Simulation summary

* HfTiO4 (Pc): HSEsol calculated widest gap near the Fermi level 4.586 eV, calculated gap between filled and empty levels 4.586 eV; vs experiment: HfTiO4 (orthorhombic, Pbcn): optical gap 3.42 eV (film, as deposited, indirect allowed transition, XPS Hf:Ti 0.48:0.52, optical absorption)
* PbCdSeTe (Cm): PBE volume 29.3 Å³ per atom
* hexagonal WTaS₂Se₂ (P6̄m2): PBE+D3(BJ) density of states within about 0.4 eV of the Fermi level 0.364 states/eV per atom
* Ge2N2O (Cmc21), (110) surface, 19.7 Å film: r2SCAN (remark: doubtful: it includes the strain energy of another functional's geometry) surface energy 1.51 J/m²
* monoclinic tantalum tin selenide (TaSnSe₄) (P2/m): optB86b-vdW density of states within about 0.2 eV of the Fermi level 0.426 states/eV per atom
* rock-salt zinc oxide, (001) surface, film 6.4 angstroms in thickness: PBE (remark: doubtful: it includes the strain energy of another functional's geometry) surface energy 0.52 J/m²
* B1 potassium chloride, (110) surface, film 13.3 angstroms in thickness: r2SCAN electron affinity 0.92 eV; vs experiment: KCl (Fm-3m): electron affinity 0.413 eV
* pyrochlore lead pyrotantalate (Fd3̄m), substitutional nitrogen on the oxygen site (NO) (4-fold site), 1 out of 28: PBE lattice constant a 10.81 Å, mean distance from the doped site to its 4 nearest neighbours 2.308 Å, change in volume per atom -0.114 %
* TiPBr, sheet: HSE06 (remark: doubtful) electron affinity 3.85 eV
* tungsten molybdenum sulfide (W₂MoS₆), neutral molybdenum on the tungsten site (MoW) (site 1 of 2) in a sheet, periodic cell with 27 atoms: LDA ionization energy 6.05 eV
* alpha-CTa₂ (P3̄m1), neutral carbon-site vacancy (VC), periodic cell with 27 atoms: PBE density of states within about 0.4 eV of the Fermi level 0.463 states/eV per atom
* Mg6SeS5 (P31m): PBEsol formation energy -1.39 eV per atom